DFT results

1. gaseous OsH3⁺, triplet, cation of: osmium trihydride: ωB97X-D3(BJ) shortest Os-H distance (center to ligand) 1.572 Å, longest Os-H distance (center to ligand) 1.581 Å, smallest H-Os-H angle 46 degrees, largest H-Os-H angle 87 degrees